DFT results

Substitutional tungsten on the germanium site in rutile GeO2 [P4_2/mnm] (q = +1, spin S = 1/2) was studied in hybrid DFT (HSE06), where its on-site force constant of W along the softest direction equals 34.0 eV/Å², its intermediate principal on-site spring constant k_mid of tungsten equals 35.5 eV/Å² and its largest eigenvalue of the on-site force-constant matrix of W equals 56.0 eV/Å².